Computed values

PbMgAsO4F in No. 15 was studied in PBEsol, where its mean electron effective mass equals 1.00 electron masses. Within r2SCAN, a (100)-oriented surface of TaNb3C2 in No. 31 (d_slab = 9.2 Å) is found to have a surface energy of 3.3 J/m². Au5Ag5Sn2 in No. 12 was studied in r2SCAN, where its lattice constant a equals 12.93 Å, its lattice constant b equals 4.143 Å and its lattice constant c equals 9.318 Å. Within PBEsol, the (110) surface of Zr2FeIn in P4/mmm (8.9 Å film) is found to have a net magnetic moment of 0.0 μB per atom. Within optB88-vdW, a (010) thin film of HfAuN (around 10 Å in thickness, indices relative to the ordered structure's axes, outermost Au exchanged for Hg) is found to have a density of states within about 0.2 eV of the Fermi level of 0.212 states/eV per atom. Ru4NiSi5 in C2/m was studied in TM, where its density of states within about 0.2 eV of the Fermi level equals 0.531 states/eV per atom. Within PBEsol, a (100)-oriented surface of β-rubidium silanide (d_slab = 13.8 Å) is found to have an ionization potential of 4.5 eV. Within r2SCAN+D3(BJ)-ATM, a neutral Hf vacancy (14-fold site) in Hf4O in R-3 (30-atom cell) (remark: doubtful: the moment doesn't fit the electron count, so bands are partly filled on this k-mesh) is found to have a net spin moment of the cell of 0.913 μB and a largest spin moment on one atom of 0.102 μB. Within PBEsol+DMFT, a (110)-oriented surface of Mn4CuAl5 in No. 123 (d_slab = 3.9 Å) is found to have a largest lasting moment of a d shell in the paramagnet of 2.963 μB and a largest instantaneous moment of a d shell of 3.240 μB. Within LDA, a 2D slab of HfSn2S3Se3 in No. 146 (1L) (remark: doubtful: it includes the strain energy of another functional's geometry) is found to have a formation energy of -0.7 eV per atom. Fe_{Rh} (13-fold site) in Mg5Rh6P in No. 12 (site fraction 1/12) was studied in PET-OMat-S (machine-learned potential), where its substitution energy equals 1.3 eV. Ca3PtGa3Sn2 in No. 157 was studied in r2SCAN, where its lattice constant a equals 7.262 Å and its lattice constant c equals 4.431 Å. Ca substituting for Rb in RbICl in P-1 (1 in 10) was studied in PBEsol, where its substitution energy equals -1.3 eV. Within HSEsol, MgAsTe2Br in C2/m is found to have a calculated band gap of 1.2 eV. Neutral Hf_{Ti} (site 1 of 4) in HfZrTi4N6 in No. 156 (48 atoms per supercell) was studied in r2SCAN+SOC, where its density of states within about 0.4 eV of the Fermi level equals 0.387 states/eV per atom. Cs2SrPb2Se4 in C2/m was studied in HSE06, where its calculated widest gap near the Fermi level equals 1.741 eV and its calculated gap between filled and empty levels equals 1.741 eV. A sheet of MgS2C2O6F6 in R-3 (1 layer) was studied in vdW-DF2, where its mean electron effective mass equals 0.70 electron masses. Within MS1, CrMo2WPt4Pd4 in No. 25 is found to have a calculated band gap of 0.0 eV. Within r2SCAN, a neutral Zr-on-Hf antisite in HfZr3CN3 in P4mm (32-atom cell) is found to have a mean outward shift of the defect site's first shell of neighbours of 0.032 Å and a largest shift of a host atom of 0.037 Å. Within PBEsol, Ta3NbP4 in No. 8 is found to have a density of states within about 0.4 eV of the Fermi level of 0.479 states/eV per atom and an energy of mixing from TaP and NbP in the Cmcm structure of -0.623 meV/atom. Within r2SCAN, Ag3In in I4/mmm is found to have a formation energy of 0.0 eV per atom. A 2D slab of As (arsenic) in No. 164 (2 ML) was studied in OFR2, where its ionization potential equals 5.1 eV. Neutral V_{Ta} in TaNbRu4Co2 in No. 123 (32 atoms per supercell) was studied in HSE06, where its density of states within about 0.4 eV of the Fermi level equals 0.834 states/eV per atom. A sheet of SnSb3Te6 in Cm (1 layer) was studied in rVV10, where its formation energy equals 0.0 eV per atom.